First-principles data

With GGA-PBEsol, we obtain for the band of the Si-O stretch of OH bonded to Hf and Si (one mode per cell) at the reacting site before the step O-HfI3* + NH3 → O-HfI2(NH2)* + HI (earlier: HfI4 binds at O-H and loses I as HI) on SiO2(101) (α-cristobalite, 4.9 single silanols/nm²) (in-plane cell area of 1.6 nm²) (remark: such values missed their lab check in r2SCAN+rVV10; less sure, as it couples to atoms that were held) a harmonic frequency of 797 1/cm.

Calculations on an ordered monolayer of the carboxylic acid C3H6O2 (R-COOH → RCOO* + ½ H2, R = ethyl) on clean Ir(111) (surface density 5.24 molecules per nm², 1 in each cell) with r2SCAN+rVV10 on rev-vdW-DF2 geometries (remark: not checked against measurements; a thicker slab probably binds a little more strongly) yield a ΔE_rxn per molecule (vs uncoated surface + gas, negative if favourable) of -1.15 eV.

Calculations on an O atom (neighbours Ga at 1.87 Å (which has 4 O), Ga at 1.89 Å (4 O), Ga at 2.03 Å (5 O), Zn at 2.49 Å (5 O)) in amorphous Ga-Zn oxide (Ga:Zn = 5:1) (defect-free, quenched sample 8) with r²SCAN (remark: not checked against measurements; a learned potential made the glass) yield an initial-state chemical shift of the O 1s binding energy from its mean in the defect-free film of 0.08 eV.

Calculations on diffusion of the pair of substitutional Cu and a vacancy on Si sites along the Σ11 (113)[1-10] symmetric tilt grain boundary in fluorite CoSi2 with RPBE (remark: not checked against measurements; a lower path may exist) yield a migration energy along [33-2] of 2.18 eV.

With r²SCAN, we obtain for an H atom (of a hydroxyl; nearest O at 1.007 and 1.57 Å; its O has In at 2.26 Å (which has 6 O), In at 2.30 Å (5 O), In at 2.33 Å (6 O)) at interstitial H (charge +1; as a hydroxyl; nearest metals In at 2.6 Å, In at 2.7 Å, In at 2.8 Å, In at 2.9 Å and In at 3.0 Å) in amorphous ternary oxide containing indium and zinc in a mole ratio of 5 to 1 (remark: such values missed their lab check, which had only other elements; a learned potential made the glass) a C_Q(²H) of 0.177 MHz and a quadrupolar asymmetry parameter ηQ of 0.03.

With ωB97M-V/SMD//B3LYP-D4, we obtain for the second transition state in the aqueous cleavage of the Si-O bond of SiF3-OAl(OH)2(H2O) (a cluster model of a silicate of Al) by HF with H3O⁺ (3 further explicit waters, etchant at 1 mol/L, its parts already together, associative path; at this point: 2 H transfers) a Si(central)–O(leaving) Wiberg index of 0.69, an IAO charge on the central Si atom of 2.04 e and an IAO atomic charge on the departing O atom of -0.97 e.

With LAK on r2SCAN geometries, we obtain for an In atom (bonded to 6 O; 3.86 Å from the defect) at an O vacancy (charge 0; the missing O was bonded to 1 Ga and 3 Zn; nearest metals Zn at 1.7 Å, Zn at 1.7 Å, Zn at 1.9 Å, Ga at 2.1 Å and Ga at 3.3 Å) in amorphous In-Ga-Zn oxide (In:Ga:Zn = 1:3:6) (remark: such values missed their lab check, which had only other elements; a learned potential made the glass) a ¹¹⁵In quadrupole coupling C_Q (eQV_zz/h) of 174 MHz.

With rev-vdW-DF2, we obtain for 1L-ZrS2 on polar 1L-In2Te3 (α-In2Se3 type) (2×2 overlayer on a (√3×√3)R30° polar substrate strained to fit, tetrahedral side up, substrate P↑ (toward ZrS2)) (remark: not checked against measurements; rough, as the gap is nearly or fully closed) a VBM energy with the top-side vacuum level set to zero of -5.449 eV and a conduction-band minimum (CBM) measured from the upper-surface vacuum level of -5.521 eV.

With rev-vdW-DF2, we obtain for the reaction Ru(acac)3* → Ru(CH3C(O)CHC(CH2)O)(acac)2* + H* on Ru(10-15) precovered with 8.9 H per nm² (1.69 nm² cell, acac: acetylacetonate) (remark: this method missed its lab check on clean surfaces' barriers) a forward barrier Ea,fwd, referenced to the adsorbed reactant of 0.18 eV, an ETS relative to the gas-phase reactant of -3.53 eV and a ΔETS relative to the clean surface (gas-phase reference for both) of 1.62 eV.

With HSE, we obtain for a Si substitutional on Al neighboring a Si substitutional on Al in zinc-blende AlAs (space group F-43m, No. 216) (lowest-energy configuration for each charge state) (remark: not checked against measurements) a lowest eigenvalue of the elastic dipole tensor in charge state 0 (positive for lattice expansion) of -4.8 eV, a median of the three elastic dipole tensor eigenvalues for the defect with charge 0 (positive when the crystal tends to expand) of -4.7 eV and a largest principal value of the elastic dipole tensor in charge state 0 (positive for lattice expansion) of 1.4 eV.

With HSE06 ΔSCF on r2SCAN+rVV10 geometries, we obtain for a surface Ga atom (bonded to 3 N, and to F of the adsorbate; 0.1 Å below the adsorbate-free surface's top heavy atom; Ga-N 1.89 to 1.99 Å, Ga-adsorbate F 1.92 Å) beside intact adsorbed WF6 on clean GaN(10-10) (surface concentration Γ = 1.01 nm⁻²) (remark: its lab check passed, but had no case like this; partly dissociated, with a bond stretched by over 18%) a Ga 2p3/2 BE shift from the substrate signal of 1.32 eV.

Calculations on t-phase Hf0.75Zr0.25O2 (P42/nmc) with 6.25% Al (cation-site basis) and 1.56% compensating O vacancies (O-site basis) (fully relaxed, single Hf23Zr7Al2O63 SQS) with r2SCAN+rVV10 (remark: the tetragonal cell is distorted, and is tetragonal only on average; the cell is held, and may deform if free) yield an effective frequency of the polar phonons of 205 1/cm.